| Compound | System | Theory | Surface energy [J/m²] |
|---|---|---|---|
| FeB-type hafnium monosilicide | (001)-oriented surface, 15.6 Å thick film | DFT (PBEsol) | 2.60 |